Crystal  Symmetry  System  Functional  Remark  Result
beta-Si3N4  P63/m  Tc on Si's site, net spin 1 μB at charge -2 and 0 μB at charge -3, in a metastable form at charge -2  HSE06  one charge is never the lowest (negative U); such values missed their lab check  relaxation energy in charge state -2, from the equilibrium geometry of charge state -3 0.76 eV; Huang–Rhys factor S for relaxation in charge state -2 from the geometry of charge state -3 16; effective vibrational energy ħΩ of the charge -2 state along the -2/-3 configuration coordinate 37 meV; relaxation energy in charge state -3, from the equilibrium geometry of charge state -2 0.77 eV; Huang–Rhys factor S for relaxation in charge state -3 from the geometry of charge state -2 16; effective vibrational energy ħΩ of the charge -3 state along the -2/-3 configuration coordinate 39 meV
bilayer of α-In2Se3-type Al2Te3 (fourfold side up) on α-In2Se3-type Al2Te3 (fourfold side down) in AbBcA CaBbC stacking  -  stacking written from the bottom layer up, anion sites capitalized  rev-vdW-DF2  not checked against measurements  absolute VBM position (referenced to the vacuum above) -4.407 eV; energy of the conduction band bottom with the top-side vacuum level set to zero -3.727 eV
zinc-blende GaAs  F-43m  Mg on Ga's site next to O on As's site, in its lowest form at each charge  r²SCAN  -  P_min (q = 0), lowest principal value of the elastic dipole tensor P_ij (P > 0 for expansion) -8.7 eV; intermediate eigenvalue of the elastic dipole tensor in charge state 0 (positive for lattice expansion) -6.7 eV; elastic dipole tensor, max. principal value (q = 0, > 0 for expansion) 1.1 eV
amorphous SiO2 with 1.4 free OH per nm²  -  etch step (*O)3Si(OH) + HF(g) → (*O)2SiF(OH) + *OH (HF breaking the Si-O back bond), at the Si that starts bonded to O at 1.62, O at 1.63, O at 1.65 and O at 1.66 Å, whose 1.66 Å bond breaks, 1.45 nm² cell  HSE06-D3(BJ)//r²SCAN+rVV10 with a CCSD(T) cluster correction  r2SCAN+rVV10 missed its lab check on barriers; one patch of a glass that a learned potential made; one site of one small amorphous model; the surface is metastable, as it has a lower form  activation barrier relative to the adsorbed reactants 0.95 eV